Calculated properties

| crystal | space group | system | method | N(E) within ~0.4 eV of E_F [states/eV per atom] |
|---|---|---|---|---|
| monoclinic Y2ScZr3N6 | C2/m | neutral N vacancy defect (Vac_N) (site 2 of 2), calculated in a cell of 36 atoms | DFT-r2SCAN | 0.240 |
| tetragonal La2Ir4NiGe3 | P-4m2 | In dopant on an Ir site (In_Ir) (site 1 of 3), substitution level 1/12 | DFT-PBEsol | 0.712 |
| orthorhombic La2ScIr4Sb3 | C222 | Ag dopant on an Ir site (Ag_Ir) (site 1 of 3), substitution level 1/12 | r2SCAN-L | 0.629 |
| tetragonal TaRuCo2 | I4/mmm | neutral Ta vacancy defect (Vac_Ta), calculated in a cell of 32 atoms | DFT (LDA) | 1.292 |